Compound  Symmetry  System  Theory  Largest lasting moment of a d shell in the paramagnet [μB]  Largest instantaneous moment of a d shell [μB]  Mass enhancement of the quasiparticles
LaCuO3  R-3c  -  PBEsol+DMFT  0.110  0.941  1.318
ThCr2Si2-type Co₂LaP₂  I4/mmm, no. 139  6 GPa  PBEsol+DMFT  0.349  1.399  1.589
NbHf₃CN₃  Pmmm, no. 47  -  PBEsol+DMFT  0.159  1.620  1.083
TiMoCo6  P4/mmm  on the lattice of TiMoRu6  PBEsol+DMFT  0.631  1.821  2.020
cobalt iridium germanide (CoIrGe₂)  Pmn2₁, no. 31  -  PBEsol+DMFT  0.229  1.401  1.297
MoLi₃Se₃F₃  R3, no. 146  -  PBEsol+DMFT  0.152  1.773  1.087
TaVCSe₂  P3m1, no. 156  (11-20)-plane biaxial strain: +1.5%  PBEsol+DMFT  0.095  1.789  1.129
Zr4NiSi  I422  -  PBEsol+DMFT  0.052  1.048  1.039